Simulation summary

According to rev-vdW-DF2, SiBr3I on Si-terminated Mo3Si(110) has an adsorption-induced change in zero-point energy of 0.01 eV, a net Bader charge of the adsorbate of -0.08 e, a ΔWF on adsorption, 1.35 nm² per adsorbate of -0.33 eV and a wavenumber of the stiffest harmonic adsorbate mode of 443 1/cm.
At the RPBE + dilute-defect thermodynamics level, the Si_{i} defect in orthorhombic TiSi2 [Cmcm] (remark: not checked against measurements) shows a low-T effective defect formation energy, E_f^eff, for the on-stoichiometry crystal of 4.09 eV.
At the HSE06 ΔSCF level, an O atom (bonded to 4 Hf at 2.11 to 2.59 Å; 4.5 Å from the defect's centre; 3.4 Å into the amorphous HfO2 from the interface) at an O vacancy (charge +1; spin moment 1 μB; 4.1 Å into the amorphous HfO2 from the interface) in a stack of amorphous HfO2 on amorphous Al2O3 (remark: atoms' shifts narrowly missed their lab check; one small model of the interface; the mean of any spin-split line; includes a wider rearrangement of the stack) shows an O 1s core-level shift relative to the same atom in the defect-free structure of 0.23 eV.
According to r2SCAN meta-GGA, the Σ43 (761)[-111] symmetric tilt grain boundary in fcc Cu (remark: this method missed its lab check) has a GB energy of 0.727 J/m² and an excess volume per area, ΔV/A of 0.22 Å.
According to r²SCAN+rVV10, the reaction SiH2(NEt2)2 → SiH2(NEt2)* + NEt2* (SiH2(NEt2)2 = bis(diethylamino)silane) at a full inhibitor layer of (dimethylamino)trimethylsilane (bound by SiMe3(NMe2) → SiC5H14N* + ½ H2; 2.0 per nm²) on bare W(110) (1.48 nm² cell) (remark: other bonds change too; the inhibitors move aside, over an unknown barrier) has a transition-state Si–N distance (reacting atoms) of 2.62 Å, a transition-state Si–W distance (reacting atoms) of 2.48 Å and a transition-state N–W distance (reacting atoms) of 2.08 Å.
At the r²SCAN+rVV10 level, one Au atom on free-standing monolayer 1H-WSe2 with two neighbouring Se vacancies in the upper face (where it lands from below) shows an atoms-in-molecules (AIM) charge on Au of -0.11 e, an atomic moment of gold by Hirshfeld analysis of 0.55 μ_B, a total spin magnetic moment of 1 μ_B and a minimum Au–Se separation of 2.81 Å.
At the r²SCAN+rVV10 level, the reaction Si-O + HF → Si-F + H-O of one molecule with one Si-O bond in amorphous organosilicate dielectric (SiCOH) containing one -CH3 group per silicon atom (simulated as Si22C22O33H66) (at one 1.63 Å bond picked for a low transition state, with the attacked Si bonded to 3 O and 1 C, and the leaving O to 2 Si at an angle of 132° to the bond, before the molecule comes) (remark: the glass is a bond-switching model) shows a QTAIM charge of the attacked Si center of 3.16 e and a Bader charge on the leaving O atom of -1.64 e.
According to r2SCAN meta-GGA, a Zn atom (bonded to 4 O; 3.97 Å from the defect) at an O vacancy holding two H (charge +2; as one H on metal and a hydroxyl; the missing O was bonded to 1 Ga and 3 Zn; nearest metals Ga at 1.7 Å, Zn at 2.1 Å, Zn at 2.2 Å, Zn at 2.7 Å and Ga at 3.0 Å) in amorphous phase of In-Ga-Zn-O with 1:3:2 cation stoichiometry (remark: not checked against measurements; a learned potential made the glass; includes a lasting rearrangement of the glass; without the cell's charged background, about 0.2 eV higher per unit of positive charge; with the core hole its sign may differ) has a Zn 1s binding energy shift in the initial-state approximation, relative to the Zn mean in the pristine film of -0.03 eV and a ΔEB(Zn 1s, initial state) with respect to the same site in the defect-free cell of 0.02 eV.